Simulation summary

crystal; space group; system; theory; result
Na3BaAs2; Immm; -; r2SCAN+rVV10; "mean atoms-in-molecules (AIM) charge on Na 0.78 e; mean atoms-in-molecules (AIM) charge on Ba 1.23 e; mean atoms-in-molecules (AIM) charge on As -1.78 e"
Pt3Zn; C2/m, #12; -; r2SCAN; "average volume of platinum atoms by Bader partitioning 16.4 Å^3; average volume of zinc atoms by Bader partitioning 10.2 Å^3"
WNi2Ir2; C2/m, #12; -; r2SCAN; "W 5d projected DOS at the Fermi level (states/eV per W atom) 0.70; Ni 3d projected DOS at the Fermi level (states/eV per Ni atom) 1.21; Ir 5d projected DOS at the Fermi level (states/eV per Ir atom) 0.97"
Bi2HgO4; C2/m, #12; -; r2SCAN+rVV10; "n(O 2p) per atom summed over filled states 5.0; mean energy of the filled oxygen 2p states measured from the valence band edge -2.68 eV"
Cs2TiBr2F4; I4/mmm; -; r2SCAN+rVV10; average electron effective mass 17.00 mₑ
MgCuP; P4/nmm, #129; -; r2SCAN; average electron effective mass 0.49 mₑ
RhPtB; Pmn2_1, #31; -; r2SCAN; "first-neighbor distance r(Rh–B) 2.10 Å; first-neighbor distance r(Pt–B) 2.15 Å"
BaLaS2; R-3m, #166; -; r2SCAN+rVV10; "mean atoms-in-molecules (AIM) charge on Ba 1.29 e; mean atoms-in-molecules (AIM) charge on La 1.72 e; mean atoms-in-molecules (AIM) charge on S -1.51 e"
Zr3CoN; Cmcm, #63; -; r2SCAN; site-averaged Co spin moment (incl. induced contributions) 0.76 μ_B
Sc5Cu2Al4; Pbam, #55; -; r2SCAN; heat of formation -0.46 eV per atom
Y4Sc5; Fmmm, #69; -; r2SCAN; calculated density 3.71 g/cm3
NpPuO6Br2; C2/m; -; r2SCAN+U; calculated Eg 0.00 eV
La2RuIr3As4; P-4m2, #115; -; r2SCAN; "reflectivity (450 nm) 42 %; reflectivity (550 nm) 46 %; reflectivity (633 nm) 45 %; reflectivity (650 nm) 45 %"
CsMgMnBr5; C2/c, #15; -; r2SCAN+U+rVV10; magnetic moment per atom 0.00 μ_B/atom
Hf4C2SbS; P-6m2; -; r2SCAN; heat of formation -1.16 eV per atom
SrZrSb; P4/nmm, #129; -; r2SCAN+rVV10; "unsigned quadrupole coupling constant (QCC) of Zr 13.3 MHz; highest Zr NQR frequency 3.99 MHz; EFG Vzz (Sb) 4.13 ×10²¹ V/m²; η of the EFG at Sb 0.00; unsigned quadrupole coupling constant (QCC) of Sb 54.3 MHz; highest Sb NQR frequency 16.3 MHz"
AgPtF6; C2/c, #15; -; r2SCAN; "rate of change of the band gap with pressure 5.6 meV/GPa; calculated volume deformation potential of the band gap aV -0.22 eV; calculated direct band gap deformation potential ∂Eg,dir/∂ln V -0.27 eV; logarithmic volume derivative of the magnetic moment -0.15; bulk modulus B 39.6 GPa"
Ca5Pt2Ag; I4/mcm, #140; -; r2SCAN; heat of formation -0.69 eV per atom
Cr2MnFeN; P4/mmm, #123; -; r2SCAN; "logarithmic volume derivative of the magnetic moment 1.22; bulk modulus B 139 GPa"
IrCuZn; P3m1, #156; 193Ir Mössbauer effect; r2SCAN; Ir isomer shift δ (vs. Ir metal) 0.05 mm/s
Tm2Pd2In; P4/mbm, #127; -; r2SCAN; "σ_abs/V for a small spherical nanoparticle in water at λ = 400–700 nm 21 μm²/μm³; σ_abs/V for a small spherical nanoparticle in water at λ = 700–1350 nm 5.6 μm²/μm³"
Ta5MnFe4; P4/mmm, #123; -; r2SCAN; "magnitude of ms(Fe) with SOC 1.60 μ_B; spin contribution to the total magnetic moment with SOC 3.98 μB per formula unit"
CsPm(SeO4)2; P-3, #147; -; r2SCAN; "EFG Vzz (Cs) 5.64 ×10²¹ V/m²; η of the EFG at Cs 0.00; unsigned quadrupole coupling constant (QCC) of Cs 0.468 MHz; highest Cs NQR frequency 0.100 MHz; EFG Vzz (Se) -6.21 ×10²¹ V/m²; η of the EFG at Se 0.00"
La2CoPd3As4; P-4m2, #115; -; r2SCAN; "logarithmic volume derivative of the magnetic moment 0.64; bulk modulus B 112 GPa"